DFT results

compound & functional & maximum absolute local magnetic moment on Mn (atomic-sphere integration) [μ_B] \\
\hline
β-manganese tetraborate & DFT-HSE06 & 4.25 \\